crystal  space group  case  theory  remark  result
BAs  F-43m  in shear on (001) along [110], other stresses relaxed  r²SCAN  on a k-mesh that may miss the band edges  computed bandgap under a shear strain of 27.6% 0.00 eV; computed bandgap under a shear strain of 28% 0.00 eV
BeTe  F-43m  in tension along [100], other stresses relaxed  HSE06 on r2SCAN geometries  past the first instability in r2SCAN; on a coarse k-mesh that may miss the band edges  energy gap E_g at the strain of maximum r2SCAN stress 0.00 eV